Computed values

ordered CaSn0.5Ge0.5Te2 (space group P2/m); r2SCAN+rVV10; electron effective mass m*: 0.34 mₑ
C20H26N4O6 (space group P-1); r2SCAN+rVV10; electron effective mass m*: 3.00 mₑ
CsRbZrO3 (space group C2/c); r²SCAN; electron effective mass m*: 0.47 mₑ
CrNaSSe (space group R3m); r²SCAN; electron effective mass m*: 0.65 mₑ
CuK2N6O12Pb (space group Fmmm); r²SCAN; electron effective mass m*: 1.40 mₑ
NaInCr2O8·2H2O (space group C2/m); r²SCAN; electron effective mass m*: 4.10 mₑ
AgBaSbSe3 (space group C2/c); r2SCAN+rVV10; electron effective mass m*: 0.68 mₑ
AgSbF6 (space group P42/mcm); r²SCAN; electron effective mass m*: 0.54 mₑ
BaNd2O5Pt (space group P4/mbm); r²SCAN; electron effective mass m*: 0.74 mₑ
CdH6IrNa (space group F-43m); r²SCAN; electron effective mass m*: 0.59 mₑ
C4H10N8O8 (space group P21/c); r2SCAN+rVV10; electron effective mass m*: 6.90 mₑ
Ac3BiRb4S8 (space group R-3m); r2SCAN+rVV10; electron effective mass m*: 0.63 mₑ
Ca4PI5 (space group C2/m); r2SCAN+rVV10; electron effective mass m*: 0.63 mₑ
C20H30N8O8 (space group P-1); r2SCAN+rVV10; electron effective mass m*: 22.00 mₑ
BeTe2Zn (space group Cm); r2SCAN+rVV10; electron effective mass m*: 0.44 mₑ
BaIrMnO6 (space group P312); r2SCAN+U; electron effective mass m*: 6.50 mₑ
C12H17PS (space group P1); r2SCAN+rVV10; electron effective mass m*: 12.00 mₑ
Y2MnSnO6 (space group R3); r2SCAN+U; electron effective mass m*: 0.46 mₑ
Cl10Cs3NRe2 (space group I4/mmm); r2SCAN+rVV10; electron effective mass m*: 4.90 mₑ
Ag2O12SrV4 (space group P4/nbm); r²SCAN; electron effective mass m*: 11.00 mₑ
ClO2 (space group Pbca); r2SCAN+rVV10; electron effective mass m*: 6.80 mₑ
AsNSrZn2 (space group Cmcm); r²SCAN; electron effective mass m*: 0.20 mₑ
CuHfNaSSe2 (space group Cmcm); r²SCAN; electron effective mass m*: 0.53 mₑ
Cl4Fr (space group P1); r2SCAN+rVV10; electron effective mass m*: 0.42 mₑ